DFT results

r2SCAN+rVV10 predicts that N2O/hydroxylated β-Ga2O3(010) with terminal and bridging OH coverages of 5.8 and 5.8 nm⁻² respectively (undissociated, 0.73 molecules/nm²) has a shortest adsorbate-surface O(ads)···Ga(surf) contact (non-bonded) of 2.71 angstrom, a largest change in nitrogen-nitrogen bond length on adsorption of -0.003 angstrom and a largest change in nitrogen-oxygen bond length on adsorption of 0.003 angstrom.